Simulation summary

Compound	Space group	Functional	Remark	Result
Cs₆OPo₂	P3̄m1, No. 164	AM05	-	mean electronic relative permittivity 4.812; long-wavelength refractive index (mean over directions) 2.194
RbGaF₃	P1̄, No. 2	r²SCAN	-	mean electronic relative permittivity 2.147; long-wavelength refractive index (mean over directions) 1.465
Li₂CdSnTeSe₃	Cm, No. 8	GGA-PBEsol	doubtful	mean electronic relative permittivity 7.098; long-wavelength refractive index (mean over directions) 2.664
ordered ZnGa₁.₅Al₀.₅O₄	R3̄m, No. 166	r2SCAN+D4	-	mean electronic relative permittivity 3.689; long-wavelength refractive index (mean over directions) 1.921; birefringence (extraordinary less ordinary index) -0.021